With MACE-MPA-0 (machine-learned potential), we obtain for hexagonal Au6ScMg (P-6m2, no. 187) (periodic 1/1 multilayer) a Debye temperature derived from elastic moduli of 185.3 K.
With MACE-MPA-0 (machine-learned potential), we obtain for orthorhombic ReNb2 (Fmmm, no. 69) a Debye temperature derived from elastic moduli of 338.4 K.
With MACE-MPA-0 (machine-learned potential), we obtain for monoclinic NbTaY2O8 (P2, no. 3) (periodic 1/1 multilayer) a Debye temperature derived from elastic moduli of 445.4 K.
Calculations on Ca2SrMgSi2 (Pmc21) (1 + 1 superlattice) with PET-OMat-S+D3(BJ) (machine-learned potential) yield a Debye temperature derived from elastic moduli of 351.1 K.
Calculations on Hf3Zr3AlSn (R3) (1 + 1 superlattice) with PET-OMat-S (machine-learned potential) yield a Debye temperature derived from elastic moduli of 263.5 K.
Calculations on tetragonal AgNaCl2 (P4/mmm, no. 123) (periodic 1/1 multilayer) with DFT (PBEsol) yield a Debye temperature derived from elastic moduli of 220.7 K.
Calculations on orthorhombic VTiGe2 (Immm, no. 71) with PET-OMat-S (machine-learned potential) yield a Debye temperature derived from elastic moduli of 333.0 K.
Calculations on Co2Ir2NiCu3 (P2) (1 + 1 superlattice) with MACE-MPA-0 (machine-learned potential) yield a Debye temperature derived from elastic moduli of 366.2 K.
With PET-OMat-S (machine-learned potential), we obtain for monoclinic Ni2RuPtSi2Ge2 (Pm, no. 6) (periodic 1/1 multilayer) a Debye temperature derived from elastic moduli of 344.1 K.
Calculations on AgCuIn2Se2S2 (C2) (1 + 1 superlattice) with PET-OMat-S (machine-learned potential) yield a Debye temperature derived from elastic moduli of 214.3 K.
Calculations on monoclinic Mo2WTaAs2P2 (Pm, no. 6) (periodic 1/1 multilayer) with SevenNet-l3i5 (machine-learned potential) yield a Debye temperature derived from elastic moduli of 345.0 K.
Calculations on orthorhombic SnGeSi4 (Pmma, no. 51) (periodic 2/2 multilayer) with PET-OMat-S (machine-learned potential) yield a Debye temperature derived from elastic moduli of 409.7 K.
With PET-OMAD-S (machine-learned potential), we obtain for orthorhombic W2Ti2CN (Imm2, no. 44) a Debye temperature derived from elastic moduli of 422.1 K.
Calculations on monoclinic ordered GeTe0.5S1.5 (C2, no. 5) with PET-MAD-S 1.6+D3(BJ) (machine-learned potential) yield a Debye temperature derived from elastic moduli of 215.3 K.
Calculations on Zn4TeSeS2 (Cm) (1 + 1 superlattice) with Stillinger-Weber (force field) yield a Debye temperature derived from elastic moduli of 317.9 K.
Calculations on tetragonal ordered Si0.5Ge0.5C3 (P-4m2, no. 115) (periodic 1/1 multilayer) with DFT (PBE) yield a Debye temperature derived from elastic moduli of 1212 K.
With DFT (PBE), we obtain for tetragonal ordered MgTe0.5Se0.5 (P4/nmm, no. 129) (periodic 2/2 multilayer) a Debye temperature derived from elastic moduli of 314.6 K.
With PET-OMat-S (machine-learned potential), we obtain for monoclinic PbSnPd4Ge2 (Pm, no. 6) (periodic 1/1 multilayer) a Debye temperature derived from elastic moduli of 231.5 K.
With MACE-MPA-0 (machine-learned potential), we obtain for Au2CuIn (Pmmm) a Debye temperature derived from elastic moduli of 145.8 K.
Calculations on Cd3ZnS2TeSe (Pm) (1 + 1 superlattice) with PET-MAD-S 1.6 (machine-learned potential) yield a Debye temperature derived from elastic moduli of 203.6 K.
With PET-MAD-S 1.6 (machine-learned potential), we obtain for Mo6IrPt (Pm-3) (1 + 1 superlattice) a Debye temperature derived from elastic moduli of 322.5 K.
Calculations on CsSnIClBr (Pmmm) (1 + 1 superlattice) with PET-OMat-S (machine-learned potential) yield a Debye temperature derived from elastic moduli of 143.2 K.
With SevenNet-0 (machine-learned potential), we obtain for tetragonal Al2Mn2SiGe (P4mm, no. 99) (periodic 1/1 multilayer) a Debye temperature derived from elastic moduli of 292.2 K.
With PET-OMat-S (machine-learned potential), we obtain for Pt2NiPdGe4 (Pm) (1 + 1 superlattice) a Debye temperature derived from elastic moduli of 270.9 K.
With MACE-MPA-0+D3(BJ) (machine-learned potential), we obtain for triclinic Ge2SnSiO8 (P1, no. 1) (periodic 1/1 multilayer) a Debye temperature derived from elastic moduli of 308.9 K.
Calculations on monoclinic Ni2Co2SiGe3 (Pm, no. 6) (periodic 1/1 multilayer) with MACE-MPA-0 (machine-learned potential) yield a Debye temperature derived from elastic moduli of 418.9 K.
Calculations on tetragonal ordered InP0.5Sb0.5 (P-4m2, no. 115) with PET-MAD-S 1.6 (machine-learned potential) yield a Debye temperature derived from elastic moduli of 229.8 K.
With PET-MAD-S 1.6 (machine-learned potential), we obtain for Al2SbAs (Pmn21) (2 + 2 superlattice) a Debye temperature derived from elastic moduli of 323.1 K.
Calculations on CsRbSn2Br6 (P4/mmm) (1 + 1 superlattice) with DFT (PBE) yield a Debye temperature derived from elastic moduli of 143.3 K.
With MACE-MPA-0 (machine-learned potential), we obtain for TaNbC2 (Pmm2) a Debye temperature derived from elastic moduli of 426.1 K.
With PET-OMat-S (machine-learned potential), we obtain for tetragonal Ga2In4Sb3As3 (P-4m2, no. 115) (periodic 1/1 multilayer) a Debye temperature derived from elastic moduli of 219.3 K.
Calculations on orthorhombic ordered Ta0.5Nb0.5N (Imm2, no. 44) (periodic 1/1 multilayer) with MACE-MPA-0 (machine-learned potential) yield a Debye temperature derived from elastic moduli of 534.1 K.